Calculated properties

trigonal Ta₂Nb₃CN₄ [P3m1] | AM05 | volume per atom 10.8 Å³/atom
monoclinic ordered CsK₀.₅Rb₀.₅AuP [Pm], under 8 GPa | hybrid DFT (HSE06) | lowest q = 0 optical phonon frequency ν_opt (minus sign if imaginary) 51.84 cm-1